Simulation summary

Re2CoGaGe4 [Pnn2]
functional: DFT-PBEsol
formation energy: -0.12 eV/atom

TlNi4O8 [#87]
functional: DFT-r2SCAN
formation energy: -0.94 eV/atom

Mg3Zn3Mn2Mo7ON14 [#156]
functional: DFT-r2SCAN
formation energy: -0.81 eV/atom

CuNbMo2Se6 [#36]
functional: DFT-HSE06
formation energy: -0.77 eV/atom